Simulation summary

In2CrTeO8 (Cmmm, #65), F substitutional on O (F_{O}) (next to 1 Cr), 1/16 substitution | r²SCANh | theoretical highest occupied to lowest unoccupied eigenvalue gap 1.378 eV | total spin moment per cell 5 μ_B | highest spin moment of any atom 2.512 μ_B
molybdenum(VI) oxide-II, P substitutional on Mo (P_{Mo}), P doping level: 25% | HSE06 | theoretical highest occupied to lowest unoccupied eigenvalue gap 2.364 eV | total spin moment per cell 1 μ_B | highest spin moment of any atom 0.615 μ_B
Sn3Ge2Si3 (Pmm2), neutral Si-on-Sn antisite (site 2 of 3), 32-atom cell | HSE06 | theoretical highest occupied to lowest unoccupied eigenvalue gap 0.161 eV
LaAg3Sb2 (P-3m1, #164), neutral Sb-on-Ag antisite (Sb_{Ag}) (6-fold site), supercell of 36 atoms | MS2 | theoretical highest occupied to lowest unoccupied eigenvalue gap 0.000 eV